Crystal & Symmetry & System & Theory & Remark & Result \\
\hline
TaWCr2P4 & Amm2 & at 9 GPa & PBEsol & - & atomic volume 12.9 Å³ per atom \\
rhombohedral NaAsF$_6$ & - & - & PBE0@PBE & - & computed bandgap energy 8.63 eV \\
Nb3Al3C5 & P63/mmc & - & PBEsol & - & N(E) within ~0.4 eV of E$_F$ 0.298 states/eV per atom \\
Sn2PF & Pmn21 & - & optB88-vdW & doubtful & frequency of the lowest Γ-point optical mode (negative values denote imaginary frequencies) 17.60 cm-1 \\
ordered Hf$_{0.75}$Ti$_{0.25}$O$_2$ & P2/m & at 6 GPa & PBE & - & atomic volume 12.0 Å³ per atom \\
ordered TiPdGe$_{0.5}$Si$_{0.5}$ & Pmn2$_1$ & - & SevenNet-0 (machine-learned potential) & - & formation energy -0.81 eV per atom \\
ordered Sc$_{0.25}$Ga$_{0.5}$Al$_{0.25}$N & P$\bar{4}$2m & - & PBE & - & electron band mass 0.26 m0 \\
In$_2$B$_3$N$_5$ & Fmm2 & at 0.5 GPa & rev-vdW-DF2 & doubtful & directional harmonic mean hole mass ⟨1/m$_h$*⟩⁻¹ 1.068 m0 \\